Task: estimate the PBEsol result for CuMg2GaS4 (I-42m).
Answer: electron effective mass 0.20 m₀